Relaxed structures from a DFT study of interstitial Mg at the perfect 60° dislocation in Si (Fd-3m)

They can include metastable forms and reference structures, such as a clean host or a free molecule. Learned potentials proposed many of the starting structures, and made any amorphous part.

The defect in the dipole's cell (MgSi576, charge +1, net moment 1 μB), relaxed in r2SCAN:
577
Lattice="18.2425 -18.9558 -1.0481 21.6862 18.9558 0.6063 0 0 15.3992" pbc="T T T"
Si 23.804 -0.406 -0.182
Si 25.931 0.467 -0.158
Si 17.626 -2.758 -0.06
Si 19.825 -16.197 0.008
Si 22.109 -15.399 0.021
Si 15.476 -3.594 0.006
Si 22.1 -3.56 -0.031
Si 24.309 -2.74 -0.008
Si 15.485 -15.427 0.062
Si 15.638 -13.076 0.132
Si 22.274 -13.031 0.071
Si 24.548 -12.269 0.112
Si 17.844 -12.246 0.086
Si 17.889 -9.887 0.105
Si 24.593 -9.875 0.11
Si 20.1 -9.083 0.082
Si 13.499 -6.828 0.143
Si 20.046 -6.72 0.051
Si 26.841 -6.652 0.127
Si 15.641 -5.946 0.086
Si 22.258 -5.925 0.052
Si 11.299 -3.175 0.141
Si 13.541 -9.146 0.172
Si 26.849 -9.078 0.17
Si 29.095 -5.767 0.192
Si 29.097 -3.315 0.152
Si 11.341 -9.875 0.338
Si 10.892 -0.927 0.329
Si 31.536 -2.635 0.354
Si 32.233 -0.328 0.44
Si 9.128 -6.138 0.478
Si 38.803 -0.424 0.514
Si 34.508 0.404 0.514
Si 6.913 -6.778 0.599
Si 9.144 -3.853 0.585
Si 34.952 2.738 0.726
Si 4.99 -2.743 0.752
Si 30.798 3.848 0.889
Si 33.027 6.775 0.875
Si 5.434 -0.408 0.967
Si 7.709 0.312 1.037
Si 1.151 0.416 0.973
Si 30.812 6.135 0.992
Si 8.399 2.621 1.133
Si 28.597 9.872 1.135
Si 29.052 0.911 1.167
Si 28.642 3.164 1.315
Si 10.841 3.29 1.342
Si 10.841 5.742 1.298
Si 26.436 6.824 1.322
Si 13.089 9.054 1.32
Si 26.397 9.142 1.297
Si 24.302 13.072 1.344
Si 17.675 5.915 1.43
Si 24.292 5.946 1.386
Si 13.094 6.63 1.362
Si 19.886 6.714 1.426
Si 19.836 9.077 1.396
Si 15.343 9.863 1.372
Si 22.046 9.884 1.369
Si 22.095 12.243 1.39
Si 15.392 12.259 1.372
Si 17.666 13.022 1.411
Si 24.457 15.423 1.414
Si 15.621 2.727 1.494
Si 22.303 2.752 1.535
Si 17.828 3.55 1.512
Si 24.449 3.594 1.468
Si 17.834 15.389 1.463
Si 20.119 16.191 1.473
Si 13.975 -0.455 1.674
Si 20.532 -0.411 1.727
Si 16.114 0.391 1.663
Si 22.706 0.41 1.736
Si 27.187 -0.299 1.756
Si 18.758 -15.395 1.943
Si 18.754 -3.566 1.881
Si 25.539 -3.501 1.948
Si 14.377 -2.805 1.926
Si 20.938 -2.758 1.872
Si 16.522 -16.234 1.966
Si 18.929 -13.035 2.001
Si 21.168 -12.235 1.996
Si 21.218 -9.867 2.006
Si 16.796 -9.094 2.035
Si 23.457 -9.08 2.024
Si 16.737 -6.741 2.011
Si 23.417 -6.7 1.988
Si 18.921 -5.926 1.968
Si 25.652 -5.885 2.027
Si 12.364 -3.903 2.045
Si 27.78 -2.614 2.006
Si 14.578 -12.257 2.064
Si 14.612 -9.92 2.093
Si 27.974 -9.923 2.114
Si 30.23 -6.622 2.142
Si 12.436 -6.185 2.12
Si 32.518 -5.881 2.244
Si 10.238 -9.158 2.301
Si 32.641 -3.495 2.285
Si 34.987 -2.759 2.347
Si 31.18 0.716 2.263
Si 10.23 -6.858 2.363
Si 35.502 -0.43 2.435
Si 5.865 -5.959 2.548
Si 8.125 -2.948 2.545
Si 37.772 0.385 2.452
Si 5.938 -3.632 2.645
Si 33.96 3.62 2.667
Si 10.846 -0.895 2.774
Si 31.756 2.942 2.755
Si 34.058 5.95 2.771
Si 2.19 -0.395 2.899
Si 4.479 0.408 2.936
Si 8.568 -0.666 2.957
Si 4.953 2.745 2.994
Si 29.718 6.834 2.967
Si 29.699 9.137 3.03
Si 7.299 3.466 3.06
Si 7.419 5.858 3.094
Si 27.55 6.059 3.226
Si 9.708 6.598 3.199
Si 11.962 9.899 3.224
Si 25.309 9.94 3.217
Si 12.149 2.626 3.322
Si 27.638 3.735 3.343
Si 14.286 5.877 3.307
Si 16.519 6.694 3.342
Si 23.186 6.74 3.308
Si 16.482 9.075 3.307
Si 23.135 9.092 3.286
Si 18.72 9.863 3.322
Si 18.774 12.231 3.333
Si 25.345 12.266 3.254
Si 21.013 13.033 3.327
Si 25.554 2.805 3.405
Si 14.396 3.495 3.384
Si 21.172 3.564 3.441
Si 21.005 5.923 3.356
Si 21.189 15.393 3.388
Si 23.433 16.224 3.369
Si 12.69 0.307 3.502
Si 18.99 2.752 3.459
Si 17.221 -0.421 3.631
Si 19.384 0.405 3.624
Si 23.92 -0.39 3.679
Si 26.083 0.495 3.677
Si 22.107 -3.552 3.818
Si 17.635 -2.763 3.797
Si 24.322 -2.737 3.841
Si 19.821 -16.194 3.858
Si 15.469 -15.427 3.898
Si 22.104 -15.392 3.87
Si 22.271 -13.026 3.92
Si 17.842 -12.247 3.934
Si 20.101 -9.082 3.93
Si 20.049 -6.717 3.898
Si 15.641 -5.953 3.941
Si 22.262 -5.92 3.899
Si 15.489 -3.598 3.852
Si 11.221 -2.995 3.855
Si 15.632 -13.073 3.969
Si 24.545 -12.265 3.959
Si 17.889 -9.887 3.953
Si 24.591 -9.872 3.958
Si 26.847 -9.076 4.018
Si 13.513 -6.868 4.048
Si 26.838 -6.651 3.974
Si 29.088 -5.764 4.036
Si 29.081 -3.313 3.988
Si 13.545 -9.178 4.051
Si 11.339 -9.899 4.193
Si 31.504 -2.639 4.189
Si 32.069 -0.307 4.203
Si 9.137 -6.093 4.316
Si 34.408 0.413 4.323
Si 6.923 -6.752 4.441
Si 9.136 -3.794 4.409
Si 38.802 -0.427 4.366
Si 5.015 -2.744 4.619
Si 34.927 2.738 4.557
Si 33.017 6.749 4.732
Si 1.131 0.422 4.816
Si 30.802 3.791 4.761
Si 5.537 -0.42 4.857
Si 30.803 6.09 4.854
Si 7.88 0.292 4.974
Si 8.433 2.628 4.993
Si 28.601 9.896 4.978
Si 26.426 6.863 5.119
Si 26.396 9.174 5.119
Si 10.857 3.299 5.2
Si 10.847 5.749 5.151
Si 24.293 5.959 5.226
Si 13.097 6.637 5.212
Si 13.089 9.062 5.168
Si 19.836 9.076 5.248
Si 15.344 9.861 5.224
Si 22.047 9.884 5.221
Si 22.097 12.244 5.243
Si 15.393 12.254 5.224
Si 24.308 13.067 5.205
Si 15.611 2.727 5.342
Si 28.71 2.997 5.292
Si 24.441 3.608 5.311
Si 17.672 5.912 5.281
Si 19.885 6.711 5.279
Si 17.666 13.018 5.262
Si 17.834 15.384 5.312
Si 24.473 15.422 5.278
Si 20.116 16.188 5.322
Si 22.3 2.76 5.377
Si 17.825 3.545 5.362
Si 13.843 -0.5 5.497
Si 16.009 0.379 5.498
Si 22.717 0.418 5.548
Si 20.553 -0.409 5.558
Si 18.762 -3.567 5.735
Si 20.945 -2.756 5.722
Si 27.238 -0.324 5.662
Si 16.505 -16.229 5.81
Si 18.749 -15.398 5.793
Si 21.165 -12.237 5.848
Si 23.414 -6.703 5.839
Si 18.931 -5.926 5.819
Si 12.292 -3.734 5.808
Si 25.537 -3.509 5.8
Si 14.379 -2.808 5.763
Si 18.924 -13.037 5.851
Si 14.596 -12.271 5.92
Si 21.216 -9.869 5.857
Si 16.802 -9.091 5.886
Si 23.455 -9.083 5.874
Si 16.747 -6.737 5.862
Si 12.388 -6.059 5.936
Si 25.649 -5.891 5.879
Si 27.781 -2.639 5.863
Si 14.63 -9.945 5.953
Si 27.974 -9.916 5.962
Si 30.228 -6.613 5.989
Si 10.241 -9.14 6.141
Si 32.516 -5.872 6.09
Si 32.64 -3.481 6.119
Si 10.222 -6.837 6.203
Si 34.984 -2.753 6.189
Si 35.456 -0.417 6.249
Si 31.367 0.662 6.214
Si 37.747 0.391 6.287
Si 29.084 0.891 6.342
Si 5.882 -5.954 6.403
Si 8.186 -2.947 6.418
Si 5.982 -3.624 6.51
Si 34.003 3.629 6.528
Si 31.816 2.941 6.623
Si 34.075 5.955 6.625
Si 2.169 -0.391 6.726
Si 4.439 0.42 6.744
Si 4.952 2.751 6.834
Si 29.71 6.856 6.806
Si 8.77 -0.723 6.915
Si 7.299 3.482 6.9
Si 7.418 5.868 6.938
Si 29.703 9.156 6.871
Si 27.505 6.183 7.046
Si 9.707 6.606 7.047
Si 27.575 3.9 7.11
Si 23.141 9.092 7.138
Si 11.961 9.907 7.073
Si 25.326 9.915 7.077
Si 25.363 12.252 7.11
Si 12.151 2.595 7.18
Si 25.552 2.823 7.233
Si 14.392 3.485 7.237
Si 14.282 5.87 7.158
Si 21.013 5.921 7.207
Si 16.515 6.69 7.193
Si 23.196 6.739 7.159
Si 16.48 9.07 7.158
Si 18.717 9.86 7.172
Si 18.77 12.228 7.184
Si 21.008 13.03 7.177
Si 21.181 15.39 7.235
Si 23.418 16.228 7.211
Si 18.994 2.752 7.307
Si 21.177 3.561 7.292
Si 17.22 -0.416 7.445
Si 12.753 0.281 7.425
Si 23.827 -0.393 7.517
Si 19.396 0.405 7.452
Si 25.955 0.484 7.476
Si 17.626 -2.758 7.639
Si 19.824 -16.197 7.706
Si 22.109 -15.398 7.72
Si 15.477 -3.594 7.706
Si 22.108 -3.554 7.67
Si 24.318 -2.73 7.689
Si 15.482 -15.427 7.763
Si 15.637 -13.076 7.831
Si 22.273 -13.03 7.77
Si 24.547 -12.268 7.811
Si 17.843 -12.245 7.786
Si 17.89 -9.885 7.805
Si 24.593 -9.874 7.809
Si 20.102 -9.081 7.781
Si 13.499 -6.828 7.842
Si 20.05 -6.717 7.751
Si 26.841 -6.649 7.824
Si 15.641 -5.946 7.785
Si 22.262 -5.92 7.751
Si 29.097 -3.307 7.842
Si 11.299 -3.175 7.84
Si 13.541 -9.146 7.871
Si 26.849 -9.076 7.869
Si 29.093 -5.761 7.892
Si 11.341 -9.876 8.038
Si 31.532 -2.643 8.046
Si 10.892 -0.928 8.029
Si 32.222 -0.341 8.127
Si 9.128 -6.138 8.178
Si 38.798 -0.422 8.207
Si 34.496 0.405 8.218
Si 6.913 -6.778 8.299
Si 9.144 -3.853 8.284
Si 34.948 2.739 8.423
Si 4.99 -2.743 8.452
Si 30.799 3.847 8.582
Si 33.027 6.774 8.574
Si 5.434 -0.408 8.665
Si 7.709 0.312 8.736
Si 1.147 0.416 8.669
Si 30.812 6.134 8.692
Si 29.03 0.932 8.789
Si 8.399 2.622 8.832
Si 28.597 9.872 8.833
Si 28.64 3.177 9.021
Si 10.841 3.29 9.041
Si 10.841 5.744 8.996
Si 26.436 6.824 9.023
Si 13.087 9.06 9.015
Si 26.398 9.142 8.999
Si 24.302 13.071 9.043
Si 17.675 5.915 9.129
Si 24.292 5.948 9.084
Si 13.093 6.634 9.059
Si 19.886 6.713 9.125
Si 19.836 9.076 9.096
Si 15.342 9.863 9.073
Si 22.047 9.882 9.069
Si 22.096 12.241 9.09
Si 15.39 12.258 9.071
Si 17.664 13.023 9.111
Si 24.457 15.422 9.114
Si 15.621 2.727 9.193
Si 22.303 2.754 9.233
Si 17.828 3.55 9.21
Si 24.449 3.596 9.158
Si 17.831 15.391 9.16
Si 20.117 16.192 9.173
Si 13.975 -0.455 9.373
Si 20.536 -0.41 9.425
Si 27.167 -0.291 9.437
Si 16.114 0.391 9.361
Si 22.712 0.413 9.428
Si 18.761 -15.393 9.642
Si 18.754 -3.565 9.58
Si 14.376 -2.805 9.625
Si 20.939 -2.757 9.57
Si 16.526 -16.231 9.664
Si 18.931 -13.033 9.7
Si 21.169 -12.233 9.695
Si 21.22 -9.865 9.706
Si 16.796 -9.093 9.735
Si 23.458 -9.077 9.724
Si 16.737 -6.74 9.711
Si 23.42 -6.696 9.688
Si 18.922 -5.925 9.667
Si 25.657 -5.885 9.728
Si 12.364 -3.904 9.745
Si 25.539 -3.496 9.651
Si 27.792 -2.612 9.708
Si 14.578 -12.257 9.764
Si 14.611 -9.92 9.792
Si 27.973 -9.925 9.812
Si 30.23 -6.629 9.836
Si 12.435 -6.186 9.82
Si 32.516 -5.884 9.946
Si 10.237 -9.159 10.001
Si 32.641 -3.497 9.974
Si 34.988 -2.757 10.047
Si 31.194 0.733 9.955
Si 10.23 -6.858 10.063
Si 35.511 -0.429 10.128
Si 5.864 -5.959 10.247
Si 8.125 -2.948 10.244
Si 37.778 0.387 10.15
Si 5.938 -3.633 10.345
Si 33.961 3.619 10.368
Si 10.846 -0.895 10.474
Si 31.748 2.961 10.466
Si 34.057 5.95 10.471
Si 2.19 -0.395 10.595
Si 4.478 0.408 10.634
Si 8.568 -0.666 10.657
Si 4.952 2.745 10.692
Si 29.716 6.834 10.666
Si 29.697 9.137 10.729
Si 7.299 3.466 10.759
Si 7.418 5.857 10.793
Si 27.549 6.059 10.93
Si 9.708 6.597 10.898
Si 11.961 9.895 10.923
Si 25.308 9.94 10.918
Si 12.149 2.626 11.021
Si 27.633 3.732 11.046
Si 14.285 5.878 11.004
Si 16.519 6.693 11.042
Si 23.187 6.735 11.009
Si 16.482 9.073 11.006
Si 23.135 9.089 10.988
Si 18.72 9.862 11.021
Si 18.773 12.23 11.032
Si 25.344 12.266 10.954
Si 21.013 13.032 11.026
Si 25.545 2.809 11.101
Si 14.395 3.495 11.082
Si 21.17 3.564 11.139
Si 21.004 5.922 11.056
Si 21.189 15.392 11.086
Si 23.433 16.224 11.068
Si 12.69 0.307 11.201
Si 18.989 2.751 11.157
Si 17.221 -0.421 11.329
Si 19.383 0.405 11.321
Si 23.902 -0.397 11.379
Si 26.063 0.498 11.374
Si 22.102 -3.554 11.516
Si 17.634 -2.764 11.495
Si 24.316 -2.74 11.541
Mg 29.233 -0.45 11.507
Si 19.823 -16.194 11.557
Si 15.485 -15.414 11.598
Si 22.104 -15.392 11.569
Si 22.27 -13.027 11.619
Si 17.847 -12.242 11.633
Si 20.103 -9.08 11.629
Si 20.049 -6.716 11.597
Si 15.641 -5.953 11.64
Si 22.263 -5.921 11.599
Si 15.488 -3.599 11.551
Si 11.221 -2.996 11.554
Si 15.638 -13.064 11.67
Si 24.543 -12.268 11.659
Si 17.891 -9.883 11.653
Si 24.589 -9.877 11.657
Si 26.845 -9.086 11.718
Si 13.512 -6.868 11.747
Si 26.828 -6.667 11.676
Si 29.072 -3.356 11.692
Si 13.544 -9.179 11.751
Si 29.088 -5.823 11.75
Si 11.338 -9.899 11.893
Si 31.519 -2.639 11.887
Si 32.145 -0.296 11.905
Si 9.137 -6.093 12.015
Si 34.479 0.437 12.037
Si 6.923 -6.752 12.14
Si 9.135 -3.795 12.109
Si 38.808 -0.429 12.062
Si 5.015 -2.744 12.318
Si 34.946 2.759 12.261
Si 33.017 6.748 12.433
Si 1.135 0.422 12.514
Si 30.794 3.799 12.47
Si 5.535 -0.42 12.556
Si 30.8 6.098 12.556
Si 7.879 0.291 12.674
Si 8.433 2.627 12.692
Si 28.6 9.895 12.678
Si 26.423 6.861 12.821
Si 26.394 9.173 12.819
Si 10.856 3.298 12.899
Si 10.847 5.748 12.85
Si 24.293 5.951 12.929
Si 13.097 6.634 12.911
Si 13.09 9.058 12.867
Si 19.836 9.075 12.948
Si 15.344 9.859 12.924
Si 22.047 9.882 12.921
Si 22.097 12.243 12.942
Si 15.394 12.252 12.923
Si 24.307 13.068 12.904
Si 15.61 2.727 13.041
Si 28.708 2.99 12.994
Si 24.437 3.595 13.016
Si 17.672 5.911 12.981
Si 19.884 6.71 12.978
Si 17.666 13.017 12.96
Si 17.835 15.382 13.01
Si 24.472 15.422 12.977
Si 20.117 16.187 13.02
Si 22.293 2.758 13.077
Si 17.824 3.544 13.062
Si 13.843 -0.5 13.196
Si 16.009 0.379 13.197
Si 22.705 0.416 13.249
Si 20.544 -0.413 13.257
Si 18.758 -3.569 13.434
Si 20.94 -2.759 13.421
Si 27.196 -0.33 13.409
Si 16.512 -16.228 13.51
Si 18.754 -15.398 13.493
Si 21.166 -12.238 13.547
Si 23.412 -6.706 13.539
Si 18.929 -5.927 13.519
Si 12.292 -3.735 13.508
Si 25.523 -3.518 13.499
Si 14.378 -2.808 13.463
Si 18.926 -13.037 13.55
Si 14.596 -12.271 13.62
Si 21.215 -9.87 13.557
Si 16.801 -9.092 13.586
Si 23.454 -9.086 13.575
Si 16.745 -6.738 13.561
Si 12.387 -6.06 13.636
Si 25.648 -5.899 13.581
Si 27.774 -2.659 13.577
Si 14.629 -9.945 13.653
Si 27.974 -9.92 13.663
Si 30.236 -6.633 13.702
Si 10.24 -9.141 13.841
Si 32.519 -5.872 13.788
Si 32.643 -3.478 13.832
Si 10.221 -6.838 13.902
Si 34.992 -2.753 13.888
Si 31.381 0.659 13.913
Si 35.488 -0.422 13.963
Si 37.767 0.388 13.988
Si 5.882 -5.954 14.103
Si 8.186 -2.947 14.118
Si 29.08 0.898 14.1
Si 5.982 -3.624 14.209
Si 34.004 3.627 14.232
Si 31.813 2.946 14.326
Si 34.073 5.955 14.327
Si 2.169 -0.391 14.426
Si 4.439 0.42 14.444
Si 4.951 2.751 14.534
Si 29.708 6.856 14.509
Si 8.769 -0.723 14.614
Si 7.299 3.481 14.599
Si 7.418 5.867 14.638
Si 29.701 9.156 14.571
Si 27.504 6.177 14.745
Si 9.708 6.603 14.747
Si 27.568 3.892 14.816
Si 23.141 9.09 14.838
Si 11.966 9.894 14.777
Si 25.325 9.916 14.777
Si 25.362 12.253 14.809
Si 12.151 2.594 14.88
Si 25.549 2.811 14.945
Si 14.392 3.485 14.937
Si 14.282 5.87 14.858
Si 21.012 5.92 14.907
Si 16.515 6.689 14.893
Si 23.195 6.737 14.86
Si 16.48 9.069 14.857
Si 18.717 9.86 14.872
Si 18.771 12.227 14.883
Si 21.009 13.03 14.876
Si 21.182 15.39 14.934
Si 23.418 16.228 14.91
Si 18.992 2.751 15.008
Si 21.174 3.56 14.994
Si 17.218 -0.417 15.145
Si 12.753 0.281 15.125
Si 19.393 0.403 15.153
